DFT results

* delta′-Ti2N, Nb at the Ti position (Nb_Ti), on 1 of 20 sublattice sites: DFT (PBEsol) substitution energy E_sub 0.69 eV
* CuS2 (R-3m), (10-10)-oriented surface, 8.4 Å slab: HSE06 hybrid DFT (remark: doubtful: it includes the strain energy of another functional's geometry) surface energy per unit area 0.23 J/m²